Within r²SCAN+rVV10, HfRb2BrCl5 (I4mm) is found to have a distance to the next valence band of 0.00 eV.